{"formula": "the reaction RhH(PF3)4* → RhH(PF3)3* + PF3* on Rh(111) precovered with 5.7 NH per nm²", "case": "1.57 nm² cell", "xc": "RPBE//rev-vdW-DF2", "remark": "it binds differently on the clean surface; the clean surface's value is doubtful", "change in transition-state energy from the clean surface, with both energies relative to the gas [eV]": 0.70}
{"formula": "reaction AlH₃(N(CH₃)₃)* → AlH₃* + N(CH₃)₃* on Ru(0001) carrying 9.8 preadsorbed O per nm²", "case": "in-plane cell area 1.02 nm²", "xc": "RPBE//rev-vdW-DF2", "remark": "the barrier may be too high, as the path starts above the reactants' lowest state", "change in transition-state energy from the clean surface, with both energies relative to the gas [eV]": 1.19}
{"formula": "reaction Si2H6* → 2 SiH3* on Ni/Si-terminated NiSi(111) precovered with 1.9 (Cp) per nm²", "case": "in-plane cell area 1.54 nm²", "xc": "r2SCAN+rVV10//rev-vdW-DF2", "remark": "the same calculation in rev-vdW-DF2 missed its lab check on clean surfaces' barriers; only an estimate, as no saddle converged; it binds differently on the clean surface; the clean surface's cell may differ in width", "change in transition-state energy from the clean surface, with both energies relative to the gas [eV]": -0.04}
{"formula": "reaction SiH3N(CH3)2* → N(CH3)2* + SiH3* on Si-terminated C54-TiSi2(111) precovered with 3.9 (Cp) per nm²", "case": "in-plane cell area 1.82 nm²", "xc": "rev-vdW-DF2", "remark": "this method missed its lab check on clean surfaces' barriers; the layer has a lower arrangement that the search missed; the surface itself rearranges; the layer rearranges into a higher form than its reference, and a lower one may exist; getting through the layer probably has a higher barrier; it binds differently on the clean surface; the clean surface's cell may differ in width; the clean surface's value is doubtful", "change in transition-state energy from the clean surface, with both energies relative to the gas [eV]": 1.37}
{"formula": "the reaction Ir(CH2CHCHCH2)(Cp)* → Ir(cyclo[CCHCHCHCH])(CH2CHCHCH2)* + H* on Ir(111) precovered with 5.6 NH per nm²", "case": "1.61 nm² cell", "xc": "r2SCAN+rVV10//rev-vdW-DF2", "remark": "the same calculation in rev-vdW-DF2 missed its lab check on clean surfaces' barriers; the layer has a lower arrangement that the search missed; counts from the reactant's rearranged layer; the top may be too high, as its layer is in a higher form than the reactant's; the search may have missed a lower arrangement of the layer; it binds differently on the clean surface", "change in transition-state energy from the clean surface, with both energies relative to the gas [eV]": 0.39}
{"formula": "the reaction Cu(acac)2* → Cu(acac)* + acac* on Al-terminated θ-CuAl2(001) precovered with 1.6 acac per nm²", "case": "1.83 nm² cell, acac: acetylacetonate", "xc": "RPBE//rev-vdW-DF2", "remark": "the saddle has no imaginary mode on a rigid slab; the surface itself rearranges; the layer rearranges into a higher form than its reference, and a lower one may exist; the saddle is mainly another motion than the bond's breaking; the clean surface's value is doubtful; the top lies below the separated reactants or products", "change in transition-state energy from the clean surface, with both energies relative to the gas [eV]": 1.18}
{"formula": "ALD surface step MoOCl₃* + Al* → MoOCl₂* + AlCl* on Mo(110) with 14.3 nm⁻² of preadsorbed Al", "case": "in-plane cell area 1.12 nm²", "xc": "RPBE//rev-vdW-DF2", "remark": "the clean surface's value is doubtful", "change in transition-state energy from the clean surface, with both energies relative to the gas [eV]": 1.95}